DFT results

With r2SCAN+rVV10, we obtain for AlTe [P6₃/mmc] a volume per atom of 31.4 Å³ per atom. With r2SCAN, we obtain for KRh₂GeAs [Cmcm] a volume per atom of 21.8 Å³ per atom. With r2SCAN, we obtain for CsSc₂Zr₂N₅ [P6₃/mmc] an E_form of -1.71 eV/atom. With PBEsol+U+V, we obtain for ilmenite-type MnSnO₃ [R3̄] (element: Mn) an average U value from linear response theory of 6.55 eV, a mean linear-response V (metal–ligand) of 0.79 eV and a d-orbital contribution to the valence band maximum from PBEsol+U+V of 23 %. Calculations on YNiPt₂ [P6₃/mmc] with r2SCAN yield a volume per atom of 18.1 Å³ per atom. Calculations on HfZr₂Au₂N₂ [R3̄m] with r2SCAN yield a volume per atom of 15.4 Å³ per atom. With r2SCAN+D4, we obtain for Sc₃Ta₂S₁₀(001) [C2/m] a work function Φ of 6.72 eV. Calculations on Sc₃CSe₂ [P3̄m1] with r2SCAN yield an E_form of -1.51 eV/atom. With HSE06+D3, we obtain for (NH4)8(ClO4)(IO4)7 [P-4] a volume per atom of 11.0 Å³ per atom. Calculations on Na₂ZnGeTe₄ [I4̄] with the study of doping limits (r2SCAN, against HSE06's band edges) yield a depth of the n-type pinning level below the bottom of the conduction band of 0.87 eV. Calculations on interstitial H in NaHoSe2 [R-3m] with the study of a defect in HSE06 (on r2SCAN+rVV10's structures) (remark: 4f levels left out) yield a HSE06 defect acceptor level above the VBM of 1.49 eV, a depth of the deepest CTL from the closest band edge (HSE06 hybrid functional) of 1.14 eV and an interstitial H donor level below the CBM (HSE06) of 1.14 eV. Calculations on Ir10Cu4Au16Be10Al5 [I4/m] with r2SCAN yield a G of 65 GPa and a modulus of elasticity of 176 GPa. With r2SCAN, we obtain for BAs₃N [P1] an E_form of -0.52 eV/atom. Calculations on SrSc₇As₄S₄ [R3̄m] with r2SCAN yield a volume per atom of 20.2 Å³ per atom. With r2SCAN, we obtain for Sc12Co6In [Im-3] a maximum local magnetic moment of 0.80 μB, a saturation magnetisation μ_0M_s of 0.03 T, a magnitude of the spin polarisation of the Fermi-level density of states of 34 % and an energetic preference for ferromagnetism over the lowest-lying alternative ordering of 12 meV per magnetic atom. With r2SCAN+rVV10, we obtain for Li₈Cd₄InSn₂SbTe₁₆ [P4̄m2] an E_form of -0.61 eV/atom. Calculations on NiSe₂O₇ [P2₁] with r2SCAN+U+rVV10 yield a G of 26 GPa and a modulus of elasticity of 64 GPa. Calculations on NbVPt₄ [Pmmm] with r2SCAN+rVV10 yield an E_form of -0.68 eV/atom. With r2SCAN+rVV10, we obtain for CsCuHfSe₃ [Pnma] a bulk modulus K of 39 GPa. Calculations on Hg3ZnF4 [P21/c] with r2SCAN+rVV10 yield an E_form of -1.64 eV/atom. Calculations on Rh₂FeGa [P2₁] with r2SCAN yield a net magnetization of 1.07 μB per atom. With r2SCAN, we obtain for Cu₁₁As [P3̄m1] an E_form of 0.03 eV/atom. With HSE06, we obtain for Ag₃AlSb₂S₆ [R3̄] a calculated electronic band gap of 1.98 eV. Calculations on the (211) surface of BaSrAlNbO6 [F-43m] with r2SCAN yield a specific surface energy of 1.40 J/m2.